First-principles data

When subsurface hydrogen occupying an interstitial position in Rh(111) (weakest-bound of 8 H_ads per cell (14.2 nm⁻²) taken to its lowest-energy H_sub site ≤ 2.15 Å deep, the rest remaining H_ads) is calculated with rev-vdW-DF2 (remark: this method missed its lab check on pure metals), the E − E(H on surface) is 0.68 eV. We ran r²SCAN on S_Ir in Ir [Fm-3m] and found that its ΔV_rel, 216-site supercell is 2.6 Å³, its nearest defect atom–Ir distance is 2.34 Å, its displacement of the S defect atom from its site center is 0.62 Å and its Bader charge of the S defect atom is -0.18 e. We ran r²SCAN+rVV10 on the Al(111)/wz-Al0.67Sc0.33N(0001)/Al(111) heterostructure under short-circuit conditions (8 cation planes thick, ordered alloy with zigzag chains of the rarer cation, fcc Al strained to fit the film, abrupt single-domain model, with 1/3 O added for each outermost cation at its top interface, polarized away from the top interface) (remark: not checked against measurements) and found that its average out-of-plane polar cation–anion displacement in the bulk is 0.50 Å. We ran ωB97M-V/C-PCM//B3LYP-D4 on the aqueous cleavage of the Si-O bond of Si(OH)3-OTi(OH)3 (a cluster model of a silicate of Ti) by water (3 further explicit waters, in pure water, associative path) (remark: this method missed its lab check; includes the metal's uptake of water; the metal may hold too few waters; forms with a further bridge, which can be much lower, were left out) and found that its ΔG_RC relative to isolated reactants (T = 25 °C) is 1.9 kJ mol⁻¹, its ΔG of the adduct intermediate with respect to the separate reactants at 25 °C is 68.3 kJ mol⁻¹ and its G(product complex) − G(separated reactants) at 25 °C is 23.6 kJ mol⁻¹. When As_Si in beta-Si3N4 (overall spin moment 0 μB when the defect charge is +1, 1 μB when it is 0) is calculated with HSE06 (remark: one charge is never the lowest (negative U)), the generalised configuration coordinate offset ΔQ between the +1 and 0 charge states is 2.08 amu^½ Å and the maximum ionic displacement between the +1 and 0 charge states is 0.23 Å. We ran transition-state theory with Eckart tunneling on PBE0-D3(BJ)//ωB97X-D3(BJ) on the gas-phase protolysis RuCp2 + HCl → RuCpCl + CpH (remark: the same calculation in ωB97M-V missed its lab check on rates) and found that its log₁₀[k_∞(100 °C)/(cm³ molec⁻¹ s⁻¹)] is -33.0, its log₁₀[k_∞(200 °C)/(cm³ molec⁻¹ s⁻¹)] is -28.6, its log₁₀[k_∞(300 °C)/(cm³ molec⁻¹ s⁻¹)] is -25.7 and its log₁₀[k_∞(400 °C)/(cm³ molec⁻¹ s⁻¹)] is -23.7. We ran r²SCAN on HSE06 geometries on V_Si-Li_i in diamond cubic Si (charge +1, spin 1, about Cs symmetry, nucleus: Si with 3 Si at 2.31 to 2.35 Å and 1 Li at 2.46 Å, with the most spin, mean of 2 alike) and found that its site spin magnetisation (Voronoi-cell integration) is 0.351 electrons. When a two-atom system of uncharged Rb and Sr in free space (lowest electronic state found, head-on collision, vs. center-of-mass energy) is calculated with scalar-relativistic PBE0 (remark: not checked against measurements), the turning-point distance for a collision energy of 1000 eV is 0.633 Å and the turning-point distance for a collision energy of 3000 eV is 0.4511 Å.